Computed values

Q: What does HSE06 give for Sn₅SiGe₆ (P3m1) ((0001) plane strained biaxially by -3%, remaining dimensions unchanged)?
A: The density of states within about 0.4 eV of the Fermi energy is 0.030 states/eV per atom.

Task: estimate the r2SCAN result for YScTi₂V₂Ir₄ (C222) ((001) plane strained biaxially by -4.5%, remaining dimensions unchanged).
Answer: density of states within about 0.2 eV of the Fermi energy 0.589 states/eV per atom, strain energy 100.6 meV atom⁻¹ and mean biaxial stress (tension positive) -21.95 GPa

Q: What does WC give for NiAlGe (F4̄3m)?
A: The volume per atom is 14.7 A^3/atom.

Task: estimate the HSE06 result for Pb₂ZnS₂Se (Cmc2₁).
Answer: calculated band gap 1.60 eV

Q: What does MACE-MPA-0+D3(BJ) (machine-learned potential) give for Sn4TeS7 (P3m1) (-1.5% biaxial strain in the (0001) plane)?
A: The strain energy is 5.296 meV atom⁻¹ and the mean biaxial stress (tension positive) is -2.484 GPa.

Q: What does r2SCAN give for Mg₃IrO₆ (R3̄) (remark: doubtful: two programs disagree under PBEsol)?
A: The R(589 nm) is 31.47 %, the optical extinction coefficient at a wavelength of 589 nm is 1.615 and the optical extinction coefficient at a wavelength of 193 nm is 1.222.

Q: What does PBEsol give for Al4B2N2As3P (P1) (at 10 GPa)?
A: The R(589 nm) is 32.92 %, the index of refraction n for 589 nm light is 3.670, the optical extinction coefficient at a wavelength of 589 nm is 0.275, the index of refraction n for 193 nm light is 2.090 and the optical extinction coefficient at a wavelength of 193 nm is 2.671.

Task: estimate the r2SCAN result for Fe₃Co₂ (P3̄m1) (biaxial ε∥ = -1.5%, (0001) plane).
Answer: density of states within about 0.2 eV of the Fermi energy 0.298 states/eV per atom, electron spin polarization in an energy window around EF -40.57 % and maximum spin magnetic moment on a single atom 2.986 μB

Q: What does PBEsol give for half-Heusler ZrPdPb (F4̄3m)?
A: The calculated band gap is 0.38 eV.

Task: estimate the r2SCAN result for CuGeO3 (P21/c) (+1.5% biaxial strain in the (001) plane).
Answer: longest O–X distance (X = first-shell neighbor) 2.149 Å and strain perpendicular to the (001) plane -1.218 %

Q: What does rVV10 give for C₃H₃BrN₂Se₃ (P2₁/m)?
A: The average electron effective mass is 1.74 mₑ.

Q: What does TM give for W₃VS₇Te (P3m1) (ferromagnetic order)?
A: The density of states within about 0.4 eV of the Fermi energy is 0.173 states/eV per atom, the electron spin polarization in an energy window around EF is -31.28 % and the maximum spin magnetic moment on a single atom is 0.737 μB.

Task: estimate the r2SCAN result for Hf₆NiGa₂ (P6̄2m) (uniaxial strain ∥ [0001]: -1%).
Answer: density of states within about 0.2 eV of the Fermi energy 0.911 states/eV per atom and σ (uniaxial, tension positive) -1.788 GPa

Q: What does r2SCAN-L give for MoCoSi (Pnma)?
A: The E_form is -0.40 eV atom⁻¹.

Q: What does GW (G0W0 from HSE06) give for ZrPtS₃Se (Pm)?
A: The E_onset (α = 10 μm⁻¹) is 2.342 eV, the R(589 nm) is 34.23 %, the index of refraction n for 589 nm light is 3.810, the optical extinction coefficient at a wavelength of 589 nm is 0.186, the index of refraction n for 193 nm light is 2.403 and the optical extinction coefficient at a wavelength of 193 nm is 1.941.

Q: What does MS-B86bl give for TiPtIn (P6₃/mmc)?
A: The volume per atom is 17.3 A^3/atom.